First-principles data

We ran r2SCAN+rVV10 on an inhibitor layer of p-toluidine (bound by toluidine → C7H8N* + ½ H2) on Cu(111) (clean surface) (0.7 molecules per nm² in a 1.48 nm² surface cell) and found that its Φ is 4.18 eV.

We ran ωB97X-D3(BJ) on gaseous TaCl5(thf)⁺ (doublet, cation of: pentachloro(tetrahydrofuran)tantalum) and found that its largest Cl–Ta–O bond angle is 175 °.

When the reaction O-H* + Ru(EtCp)(NC4H4) → O-Ru(NC4H4)* + EtCpH (Ru(EtCp)(NC4H4) = (ethylcyclopentadienyl)(pyrrolyl)ruthenium) on a-Al$_{2}$O$_{3}$ (7.2 OH/nm²) (surface cell area 1.11 nm², p = 10 Pa) is calculated with transition-state theory on rev-vdW-DF2//r2SCAN+rVV10 (remark: this method missed its lab check on sticking probabilities; a lower path may exist; one patch of a glass that a learned potential made; the slab has a lower form; with estimated vibrations), the log k (base 10, k in s⁻¹) for the surface reaction from the adsorbed state at 250 °C is -11.2.

We ran r2SCAN+rVV10 on the etch step CH2F2(g) → CH2F (on 1 Hf and 1 O) + F (on 1 Hf) (CH2F2 breaking its C-F bond) on bare amorphous HfO2 (1.19 nm² cell) (remark: one patch of a glass that a learned potential made) and found that its zero-point energy correction to the activation barrier, relative to the adsorbed state is -0.03 eV, its ZPE correction to E$_{TS}$ (referenced to separated reactants) is 0.01 eV, its zero-point vibrational energy correction to the adsorption energy before reaction is 0.04 eV and its ΔZPE of reaction (separated reactants → product) is 0.04 eV.

When cubic palladium triphosphide in Im$\bar{3}$ (crystal structure from r2SCAN) is calculated with LAK + Boltzmann transport with a constant relaxation time (remark: the same calculation in r2SCAN missed its lab check on Hall coefficients for a constant mean free path), the ordinary Hall coefficient for ω$_{cτ}$ ≪ 1 at 295 K (R$_{H}$ < 0 for electrons) is 5.45 ×10⁻¹⁰ m³/C.

When an O vacancy holding one H in amorphous InGaZnO4 (cooled at 3 K/ps) (charge +1, with H bonded to Zn at 1.74 Å, In at 2.07 Å, In at 2.09 Å, and 2.66 Å from the nearest O) is calculated with r2SCAN (remark: a learned potential made the glass; this method's wavenumbers just missed their lab check), the wavenumber of the stiffest harmonic H mode is 1267 1/cm and the H Bader charge is -0.47 e.

When the cadmium–antimony neutral-atom pair in isolation (spin treatment: unrestricted, state: lowest found) is calculated with scalar-relativistic r2SCAN, the N↑ − N↓ at 2.6 Å separation is 3 and the N↑ − N↓ at 2.8 Å separation is 3.

When the reaction O-H* + SiMe3(NMe2) → O-SiMe3* + HNMe2 (SiMe3(NMe2) = (dimethylamino)trimethylsilane) on OH-terminated 4H-SiC(0001) (one OH per surface Si atom) (surface cell area 0.98 nm², p = 10 Pa) is calculated with transition-state theory on ωB97M-V//r2SCAN+rVV10 (remark: not checked against measurements; on the hexagonally stacked one of this polytype's two terraces), the log10 of the desorption rate constant of the gaseous product in s⁻¹ at 250 °C is 13.0.

When the etch step HCl(g) → Cl (on 1 Si) + H (on 1 Co and 1 Si) (HCl breaking its H-Cl bond) on clean Si–Co–Si-terminated CoSi$_{2}$(111) (1.10 nm² supercell) is calculated with rev-vdW-DF2//r2SCAN+rVV10 (remark: not checked against measurements), the barrier height measured from the adsorbed state is 0.25 eV, the transition state energy with respect to the separated reactants is 0.04 eV and the barrier height for the reverse reaction is 1.42 eV.

We ran RPBE//rev-vdW-DF2 on the reaction Ru(cymene)(chd)* → Ru(cyclo[CH2CHCHCHCHCH])(cymene)* + H* on Ru(0001) precovered with 0.6 cymene per nm² (1.59 nm² cell, chd: 1,3-cyclohexadiene, cymene: p-cymene) (remark: any barrier to entering the layer is left out; the top lies below the separated reactants or products) and found that its transition-state energy relative to the gas-phase reactant is 1.54 eV.

We ran PBEsol on Sn-substituted Pca2₁ ZrO$_{2}$, 18.8% of cation sites (no applied stress, one quasirandom Zr$_{26}$Sn$_{6}$O$_{64}$ supercell, single-domain homogeneous reversal by way of the T phase (P4_2/nmc)) (remark: the same calculation in r2SCAN+rVV10 missed its lab check; real films switch at far lower fields) and found that its intrinsic coercive field from the maximum slope of the switching path, forward is 10.0 MV/cm and its intrinsic E$_{c}$ from the steepest slope of the path (backward) is 8.3 MV/cm.

When Y+Ta co-substituted ZrO$_{2}$ with the tetragonal P42/nmc structure (cation-site fractions: 3.12% Y, 3.12% Ta) (no applied stress, one SQS realization with cell contents Zr$_{30}$YTaO$_{64}$) is calculated with r2SCAN+rVV10, the mean Bader net atomic charge on yttrium is 2.26 e, the mean Bader net atomic charge on zirconium is 2.70 e, the mean Bader net atomic charge on tantalum is 3.00 e and the mean Bader net atomic charge on oxygen is -1.35 e.

We ran scalar-relativistic MP2 on the titanium–copper neutral-atom pair in isolation (head-on impact, CM-frame energies, lowest electronic state obtained) (remark: not checked against measurements; less sure, as one determinant describes the pair poorly) and found that its minimum interatomic separation R$_{min}$ in a collision at 1 eV is 1.810 Å, its minimum interatomic separation R$_{min}$ in a collision at 3 eV is 1.657 Å, its minimum interatomic separation R$_{min}$ in a collision at 10 eV is 1.404 Å and its minimum interatomic separation R$_{min}$ in a collision at 30 eV is 1.179 Å.

We ran r2SCAN on the fcc Rh Σ3(111)[1$\bar{1}$0] symmetric tilt GB (coherent twin) with F solute (occupying Rh lattice sites, 1.33 solutes per nm²) and found that its shortest F–Rh interatomic distance is 2.33 Å, its Q$_{Bader}$ of solute F is -0.69 e and its expansion normal to the boundary relative to the clean boundary is -0.01 Å.

When Mg segregant at the Ti-terminated Cu(111)/TiN(111) coincidence interface (solute at the most open of the Cu sites, 0.66 nm² of interface per solute, matching 4:3 surface unit cells, rotated 30°, TiN at -2.4% and -2.4% strain) is calculated with r2SCAN (remark: not checked against measurements; an idealized interface, with no sites tried inside the TiN), the energy change on moving the solute from a substitutional site in bulk Cu to the segregation site is 0.18 eV.

We ran ωB97M-V/SMD//B3LYP-D4 on the fourth transition state in the aqueous cleavage of the Si-O bond of Si(OH)3-OSiH3 (a cluster model of SiO2) by H2F3⁻ (3 further explicit waters, etchant at 1 mol/L, associative path; at this point: Si-O breaks) and found that its WBI(Si–O_leaving) is 0.23, its IAO partial charge of the central Si is 1.95 e and its IAO charge on the leaving O is -0.88 e.